{"formula": "orthorhombic RuScK2O6", "sg": "Amm2, orthorhombic", "case": "on the lattice of K2TiRuO6", "xc": "HSE06", "remark": "doubtful: the cells may be in different spin or electronic states, so their differences needn't come from the stated change", "magnetic moment per atom [μB/atom]": 0.22}
{"formula": "monoclinic Zr2P2O", "sg": "C2/m, monoclinic", "xc": "HSE06", "electronic density of states near the Fermi level (within about 0.2 eV) [states/eV per atom]": 0.104}
{"formula": "trigonal AlCo2Ge2", "sg": "P-3m1, trigonal", "case": "-2% biaxial strain in the (0001) plane", "xc": "HSEsol+SOC", "theoretical band gap [eV]": 0.00}
{"formula": "hexagonal SnAuHf4N2", "sg": "P-6m2, hexagonal", "xc": "LDA", "remark": "doubtful: it includes the strain energy of another functional's geometry", "enthalpy of formation [eV/atom]": -1.30}
{"formula": "monoclinic SnCaSr2Te3Se", "sg": "Pm, monoclinic", "xc": "HISS", "theoretical band gap [eV]": 2.51}
{"formula": "Zn2Co2N", "sg": "P4/mmm", "xc": "r²SCAN+rVV10", "magnetic moment per atom [μB/atom]": 0.35}
{"formula": "monoclinic Sn5GeSi3C", "sg": "Cm, monoclinic", "case": "-4.5% biaxial strain in the (001) plane", "xc": "HSE06", "electronic density of states near the Fermi level (within about 0.2 eV) [states/eV per atom]": 0.050, "strain energy Es [meV/atom]": 42.87, "average of the two in-plane principal stresses (tension taken as positive) [GPa]": -6.476}
{"formula": "tetragonal Zn2AuRh3", "sg": "P4/mmm, tetragonal", "xc": "HSE06", "theoretical band gap [eV]": 0.00}
{"formula": "Ba2ZnCd3Ge4", "sg": "C222", "xc": "r²SCAN", "volume per atom [Å3/atom]": 24.3}
{"formula": "tetragonal ZrCdAg2S4", "sg": "I-42m, tetragonal", "xc": "PBEsol", "enthalpy of formation [eV/atom]": -0.69}
{"formula": "Pt2AgCu5", "sg": "P4/mmm", "xc": "EAM (force field)", "G_VRH [GPa]": 39.74, "modulus of elasticity (Hill average) [GPa]": 108.6, "elastic constant C11 [GPa]": 165.4, "elastic constant C12 [GPa]": 109.9, "elastic constant C13 [GPa]": 127.4, "elastic constant C33 [GPa]": 156.2}
{"formula": "rhombohedral SnRbSb", "sg": "R3m, rhombohedral", "xc": "HSE12s", "theoretical minimum vertical band gap [eV]": 0.677}
{"formula": "cubic AlGaAgNi", "sg": "F-43m, cubic", "xc": "r²SCAN", "density [g/cm^3]": 7.833, "mean nearest-neighbour distance [Å]": 2.627, "cell parameter a [Å]": 6.066, "⟨d⟩ from the Ag site to its 8 NNs [Å]": 2.627}
{"formula": "A15 PtMo3", "sg": "Pm-3n, cubic", "xc": "PBEsol", "electronic density of states near the Fermi level (within about 0.4 eV) [states/eV per atom]": 0.957, "G_VRH [GPa]": 96.11, "modulus of elasticity (Hill average) [GPa]": 259.8, "elastic constant C11 [GPa]": 533.7, "elastic constant C12 [GPa]": 171.4, "elastic constant C44 [GPa]": 61.08}
{"formula": "GaPSiTe", "sg": "P3m1", "xc": "r²SCAN+rVV10", "reciprocal of the direction-averaged inverse hole effective mass [mₑ]": 0.354}
{"formula": "tetragonal AlGa4N4As", "sg": "I-4m2, tetragonal", "case": "at 5 GPa", "xc": "HSE06", "volume per atom [Å3/atom]": 12.6}